* lutetium orthoaluminate (Imma): PBEsol mean atomic volume 10 Å3/atom
* Ba2ZnSeO6 (Fm-3m): GAM mean atomic volume 13 Å3/atom
* Ca2NiAuN (P4/mmm): SevenNet-l3i5 (machine-learned potential) bulk elastic modulus 63 GPa
* Hg2Zn3Se5 (R3m): PET-MAD-S 1.6 (machine-learned potential) lowest zone-centre optic mode frequency (negative when imaginary) 18.37 cm^-1
* Cu2CdSiS2Te2 (C2): MACE-MPA-0 (machine-learned potential) mean atomic volume 24 Å3/atom
* GaAlPSb (Pmm2): LDA shear sound speed (polycrystalline) 2.974 km s⁻¹, Θ_D (elastic) 342.6 K
* AgCuHgSiS4 (I-4): HSE06 CBM effective mass 0.21 m_0
* BaSrNb2O6 (Fm-3m): PET-OMat-S (machine-learned potential) lowest zone-centre optic mode frequency (negative when imaginary) 65.25 cm^-1
* BeO (F-43m), -3% biaxial strain in the (001) plane: r2SCAN (remark: without LO-TO splitting) maximum zone-center phonon frequency (no LO-TO splitting) 746 cm^-1; vs lab value: unstrained BeO (bromellite, P63mc): highest zone-centre phonon = 1097 cm⁻¹ (Raman)
* CuAl7 (P4/mmm): r2SCAN-L mean atomic volume 15 Å3/atom
* Ta8Ir (I4/mmm): r2SCAN D_calc 17.33 g/cm3, average nearest-neighbor distance ⟨d_NN⟩ 2.815 angstrom, lattice constant a 9.727 angstrom, c lattice constant 3.321 angstrom, ⟨d_NN⟩ (Ta site, 8-fold coordination) 2.834 angstrom
* LaHTe2 (P2_1/m): SevenNet-0 (machine-learned potential) (remark: doubtful: it relaxed to a cell whose proportions differ from the given one's by over 8%) mean atomic volume 32 Å3/atom